Computed values

- bilayer of a-HfO2 on top of a-InGaZnO4, O atom (bonded to 1 Zn at 1.91 Å and 2 In at 2.04 to 2.14 Å; 5.2 Å from the defect's centre; 5.3 Å into the amorphous InGaZnO4 from the interface) at a Ga vacancy with added 2 H (charge +2; spin moment 1 μB; 2.3 Å into the amorphous InGaZnO4 from the interface) in a stack: HSE06 ΔSCF (remark: atoms' shifts narrowly missed their lab check; one small model of the interface; the mean of any spin-split line; includes a wider rearrangement of the stack; atoms move off their sites) O 1s chemical shift from the average binding energy in the bulk-like region of the amorphous InGaZnO4 in the absence of the defect -0.53 eV
- β-Si3N4(0001) facet functionalized with F at 6.0/nm² and NH at 6.0/nm², etch step (*N)2(*NH)SiF + Cl(g) → (*N)2SiClF + *NH• (Cl• breaking the Si-N back bond (to *NH), from the Si side), 1.50 nm² cell: rev-vdW-DF2//r²SCAN+rVV10 (remark: not checked against measurements; the gas has taken charge in one state, which semilocal DFT tends to put too low; without the halogen atom's spin-orbit coupling) adsorption energy of the reactant in the initial state, negative when bound -0.69 eV
- reaction Rh(hfac)(CO)2* → Rh(CO)2* + hfac* on Rh(111) precovered with 10.2 Si per nm², 1.57 nm² cell, hfac: hexafluoroacetylacetonate: RPBE//rev-vdW-DF2 (remark: the surface itself rearranges) activation energy from the adsorbed reactant 0.18 eV
- aluminum arsenide (F-43m), As primary knock-on atom (PKA), bonded to 4 Al, 144-atom cell at 0 K, kicked about 3° off [111], 68° from pointing at a bonded neighbour, on a line that passes 2.1 Å from the Al atom 4.2 Å ahead, one trajectory after a recoil of 14.3 eV: r²SCAN molecular dynamics recoil atom kinetic energy after 6.73 fs 13.67 eV, recoil atom kinetic energy after 8.63 fs 13.37 eV, recoil atom kinetic energy after 12.48 fs 12.73 eV, recoil atom kinetic energy after 18.46 fs 11.75 eV, recoil atom kinetic energy after 26.83 fs 10.22 eV, recoil atom kinetic energy after 41.07 fs 6.54 eV
- adsorbed CH3CHCH3 → adsorbed CH3CHCH2 + adsorbed H on θ-CuAl2(101) with Al/Cu termination: rev-vdW-DF2 dTS(C-H), breaking bond 1.78 angstrom, imaginary frequency of the transition state (magnitude, rigid slab) 731 1/cm, net Bader charge of the adsorbate at the transition state -0.75 e, ZPE correction to Ea,fwd -0.19 eV
- palladium silicide (P-62m), Fe2P-type structure, in shear on (0001) along [-12-10], other stresses relaxed: RPBE (remark: the same calculation in r2SCAN missed its lab check) τ_ideal (true shear stress, first peak) 8.84 GPa
- gaseous SnH(SiH3), name: hydrido(silyl)tin: binary-encounter-Bethe (BEB) theory on G0W0 levels//ωB97X-D3(BJ) (remark: this method missed its lab check) maximum total ionisation cross section by electron impact 10.6 Å²
- monoclinic zirconia, Tc_Zr center, net spin 0 μB at charge +3 and 1 μB at charge +2: HISS (remark: the host also self-traps holes; such barriers missed their lab check, and real ones can be far lower) classical hole trapping barrier from configuration-coordinate potential energy curves, defect charge +2 before capture 0.01 eV, Marcus barrier height for hole trapping at the defect with charge +2 0.02 eV
- silica (P4_12_12), α-cristobalite structure, in shear on (010) along [100], other stresses relaxed: DFT-PBEsol (remark: not checked against measurements; in r2SCAN an instability sets in before the peak) γ_eng at τ_peak 56 %
- SiH3Cl adsorbed on Ni/Si-terminated NiSi(111) precovered with 1.9 (EtCp) per nm², 1.54 nm² cell: rev-vdW-DF2 (remark: this method missed its lab check on clean surfaces; an adsorbed state may be short-lived; the clean surface's cell may differ in width; it binds differently on the clean surface) ΔE_ads relative to the clean surface (positive = weaker adsorption) -0.22 eV
- c-silicon, Pt_Si–S_Si center, charge -2: DFT-r2SCAN (remark: such values missed their lab check; one k-point can split like atoms by about 0.3 eV; the frozen core may make Si's shifts 10 to 20% too large) initial-state Si 2p core-level binding-energy shift relative to the perfect crystal, averaged over 2 atoms 3.7 Å from the defect center -0.35 eV, initial-state ΔBE(Si 2p) vs. defect-free crystal (single atom at r = 3.8 Å from defect center) -0.65 eV, Si 2p binding energy shift from the defect-free crystal in the initial-state approximation, for one atom 3.9 Å from the defect centre (lower value of 2 site types at this distance) -0.55 eV, initial-state Si 2p core-level binding energy shift relative to the pristine crystal for an atom 3.9 Å from the defect center (higher value of 2 inequivalent site types at that distance) -0.29 eV, initial-state Si 2p core-level binding-energy shift relative to the perfect crystal, averaged over 2 atoms 4.2 Å from the defect center -0.70 eV, initial-state ΔBE(Si 2p) vs. defect-free crystal (single atom at r = 4.3 Å from defect center) -0.71 eV
- bare Mo(110), N atom (bonded to 2 C and Hf, and to Mo of the surface; one of 3 alike) of intact adsorbed Hf(NEtMe)4, coverage 0.65 per nm²: r²SCAN+rVV10 smallest bond length d(N–C) 1.47 angstrom, maximum N–C bond length 1.48 angstrom, interatomic distance between bonded N and Hf atoms 2.16 angstrom, N–Mo bond length to the surface 2.35 angstrom, perpendicular height above the outermost heavy atom of the adsorbate-free substrate 2.5 angstrom
- TaBr5 adsorbed on Al-terminated Al3Ta(110) precovered with 5.0 C2H5 per nm², 1.4 nm² cell: optB88-vdW//rev-vdW-DF2 (remark: the same calculation in rev-vdW-DF2 missed its lab check on clean surfaces; it binds differently on the clean surface) ΔE_ads relative to the clean surface (positive = weaker adsorption) 1.64 eV
- out-diffusion of N toward the Si/Ti-terminated C54 TiSi2(131) surface, axes a < b < c, 1.4 N atoms/nm², from its most stable site 2.15 to 4.3 Å deep to that up to 2.15 Å deep: rev-vdW-DF2 (remark: not checked against measurements; not the effective barrier, as the route passes a lower minimum that would trap the atom) ETS − EIS without zero-point energy 0.65 eV
- glassy Al3O3N, one Ne atom, at one cell's bottleneck, in a ring of 5 Al, 1 N and 4 O atoms, centred 1.07 Å from the nearest atom of the undisturbed glass, closest contact Ne to Al 2.10 Å, at the transition state: r²SCAN+rVV10 (remark: a learned potential made the glass; bonds of the glass change) highest harmonic frequency from the guest-only partial Hessian 430 1/cm, 2nd highest harmonic frequency from the guest-only partial Hessian 280 1/cm
- Zn_i in amorphous Ru37Ta37N26, relaxed from the largest voids, mean over sites: DFT-r2SCAN (remark: not checked against measurements; a learned potential made the glass) E_sol (ref. bulk Zn) 1.17 eV
- amorphous In-Zn oxide (In:Zn = 5:1), Zn atom (bonded to 4 O; to 5 O without the defect; 2.81 Å from the defect) at an O vacancy holding two H (charge +2; as one H on metal and a hydroxyl; the missing O was bonded to 3 In; nearest metals In at 2.0 Å, In at 2.3 Å, In at 2.7 Å, Zn at 2.8 Å and In at 3.5 Å): LAK on r²SCAN geometries (remark: such values missed their lab check; a learned potential made the glass) C_Q(⁶⁷Zn) 17.5 MHz
- Al vacancy near the interface of Al0.5Ga0.5N strained in-plane to the GaN(0001) lattice, 1.6 Å into the Al0.5Ga0.5N from interface 1, the Ga face, (0001), of GaN against Al0.5Ga0.5N, at a site bonded to 4 N: HISS (remark: one site in one model; the same calculation in HSE06 missed its lab check) effective correlation energy U_eff at charge state -1 0.52 eV, effective correlation energy U_eff at charge state -2 0.44 eV
- hydroxylated wurtzite ZnO(0001), with 5.6 bridging OH per nm², C atom (bonded to O and 2 C) of intact adsorbed acetylacetone (enol), coverage 0.92 per nm²: r²SCAN ΔSCF on r²SCAN+rVV10 geometries (remark: not checked against measurements; the slab has an unscreened polarization field; at best metastable, as a reacted form is lower; a bond of the surface opens; less sure, as electrons probably drifted into a level that the hole pulls down) C 1s binding energy shift vs. gas-phase acetylacetone (reference C bonded to O and 2 C, bond lengths to non-H atoms 1.25, 1.43 and 1.50 Å) -3.00 eV, final-state (screening) part of the C 1s shift (relative to C bonded to O and 2 C in gaseous Hacac, 1.25, 1.43 and 1.50 Å from its heavy neighbours) -1.86 eV
- bilayer of a-Al2O3 on top of a-InGa3Zn2O8, O atom (bonded to 3 Al at 1.77 to 2.01 Å; 4.1 Å from the defect's centre; 4.1 Å into the amorphous Al2O3 from the other interface) at an O vacancy (charge +2; 5.2 Å into the amorphous Al2O3 from the interface) in a stack: PBEsol ΔSCF on HSE06 geometries (remark: atoms' shifts narrowly missed their lab check; one small model of the interface) O 1s core-level shift relative to the same atom in the defect-free structure 1.83 eV, initial-state contribution to the O 1s core-level shift relative to the same atom without the defect 1.77 eV, screening part of the defect-induced O 1s core-level shift (same atom, with vs. without the defect) 0.06 eV
- HF2⁻-mediated Si–O bond scission in aqueous Si(OH)3-OTi(OH)3 (a molecular model of titanium silicate), 3 further explicit waters, etchant at 1 mol/L, associative path: PBE0-D3(BJ)/SMD//B3LYP-D4 (remark: this method missed its lab check; the change with temperature is unreliable; the metal has fewer neighbors than in many solids, so may react far more easily than its film; the metal may hold too few waters; forms with a further bridge, which can be much lower, were left out) common logarithm of the transition-state theory (TST) rate per bond per second in 1 molar etchant at 80 °C 5.1
- a-GaZnO (Ga:Zn = 1:1), Zn atom (neighbours O at 1.88, 1.94, 2.03 and 2.12 Å; nearest metal Ga at 2.81 Å; 2.55 Å from the defect) at an O vacancy (charge +2; the missing O was bonded to 1 Ga and 2 Zn; nearest metals Zn at 2.5 Å, Zn at 2.5 Å, Ga at 2.8 Å, Ga at 3.1 Å and Ga at 3.4 Å): LAK ΔSCF on r²SCAN geometries (remark: not checked against measurements; a learned potential made the glass; includes a lasting rearrangement of the glass; without the cell's charged background, about 0.2 eV higher per unit of positive charge) ΔBE(Zn 2p) relative to the Zn mean in the defect-free film 0.40 eV
- an O vacancy near the interface of amorphous La2O3 on amorphous SiO2, 4.6 Å into the amorphous SiO2 from interface 2, at a site bonded to 2 Si, Fermi level at the VBM of amorphous La2O3, against O2 molecules: DFT-HSE06 (remark: one site in one model; the defect moves or rebonds away from this site; not converged with the cell's size; an unsure charge correction; not checked against measurements) ΔHf (q = +2) -1.90 eV
- (0001) surface of fluorinated α-Al2O3, 10.2 F atoms/nm², reaction Al(acnac)2* + F* + Hacnac(g) → Al(acnac)3* + HF(g) (acnac = 4-iminopent-2-en-2-olate) at a top Al atom (originally bonded to 3 F and 3 O), in a rebuilt form of the surface, 1.37 nm² cell: HSE06-D3(BJ)//r²SCAN+rVV10 (remark: not checked against measurements; a state may be metastable; crowded by its periodic images; the surface has many rebuilt forms, and lower ones may exist) ligand uptake energy (negative = exothermic) 0.13 eV
- wurtzite GaN (P63mc), Mn on Ga's site next to interstitial H, net spin 4 μB at charge +1 and 5 μB at charge 0: DD-r²SCAN (remark: such values missed their lab check) photoluminescence linewidth at 0 K for recombination of a conduction-band electron with the defect in charge state +1 0.47 eV, emission FWHM at 0 K for hole capture in charge state 0 0.40 eV
- HfZrO4 (P-1), W on Zr's site, an ordered alloy: DFT-r2SCAN (remark: this charge state isn't settled) closest tungsten–oxygen distance, charge state -3 2.05 angstrom, W displacement from the ideal lattice site, charge state -3 0.63 angstrom
- S vacancy with added H near the interface of amorphous HfO2 on monolayer WS2, 1.5 Å into the monolayer WS2 from interface 1: HSE06+D3(BJ) (remark: one site in one model) net spin moment, q = -2 1 μB, minimum bond length at the H atom (H–W bond), charge state -2 1.825 angstrom, atomic charge of H in the intrinsic atomic orbital basis, charge state -2 -0.16 e, maximum Hirshfeld spin moment on a single atom (W), charge state -2 0.51 μB
- Ni2Al3 (P-3m1), freestanding 1.2 nm thick membrane with (11-20) surface orientation, made, 6 atomic layers: PBEsol on rescaled r²SCAN geometries (remark: not checked against measurements) energy per atom relative to the bulk crystal at 0 K 0.264 eV/atom, effective surface energy γ_eff at 0 K (excess energy per nominal area) 1.88 J m-2
- wurtzite aluminum nitride, Hg_Al center, charge +1, spin 1, about Cs symmetry, nucleus: Al with 4 N at 1.88 to 1.90 Å, 1.9 Å from the atom with the most spin, mean of 2 alike: DFT-HSE06 ²⁷Al quadrupolar coupling constant 4.82 MHz, asymmetry parameter η 0.03, spin-up minus spin-down electron count in the atom's Voronoi cell -0.002 electrons, spin-up minus spin-down s occupation in the atom's PAW sphere -0.002 electrons, atomic p spin population ρp (PAW sphere) -0.004 electrons, d-orbital spin population in the atom's PAW sphere 0.003 electrons
- ruthenium aluminide (Pm-3m), site-exchange disorder, long-range order parameter 0.00, where 1 is ordered and 0 random, begun with parallel moments: r²SCAN on PBEsol geometries (remark: a cell changed shape, which a film might not allow; it may no longer have this structure; this functional tends to overestimate metals' moments; relaxed without spin) N(EF) 0.61 states/(eV atom), ΔE per atom with respect to the ideal crystal 0.360 eV/atom
- a-InZnO (In:Zn = 1:5), Zn atom (bonded to 4 O; 3.31 Å from the defect) at an O vacancy holding two H (charge 0; as two H on metals; the missing O was bonded to 2 In and 2 Zn; nearest metals Zn at 1.9 Å, In at 2.2 Å, In at 2.5 Å, Zn at 2.7 Å and Zn at 3.6 Å): HSE06 on r²SCAN geometries (remark: such values missed their lab check; a learned potential made the glass) C_Q(⁶⁷Zn) -19.3 MHz
- Mg impurity at the coincidence interface of (110)-oriented Mo and (0001)-oriented Ti, one solute atom per 1.05 nm², matched at 15:14 surface cells, rotated by 0.4°, Ti strained by 1.4% and -0.6%: DFT-PBEsol (remark: the same calculation in r2SCAN missed its lab check; an idealized interface, with no sites tried inside the Ti; the partner has distorted; a lower, rearranged form isn't counted) Rice-Wang change in work of separation per solute atom, solute on the Mo fracture surface (negative if embrittling) -1.35 eV